Computed values

| Formula | Case | Functional | Remark | Shortest Ta-Cl bond distance [Å] | d$_{max}$(Ta–Cl) [Å] | Ta(adsorbate)-N(surface) bond distance [Å] | Δz above the uppermost heavy atom of the adsorbate-free surface [Å] |
|---|---|---|---|---|---|---|---|
| β-Si$_{3}$N$_{4}$(0001) surface with 6.0 NH$_{2}$ and 6.0 NH groups per nm² | Ta atom (in Cl4Ta; bonded to 4 Cl, and to N of the surface) of the adsorbed product of the step N-H* + TaCl5 → N-TaCl4* + HCl, coverage 0.67 per nm² | r2SCAN+rVV10 | the product may have lower forms | 2.35 | 2.39 | 1.79 | 1.8 |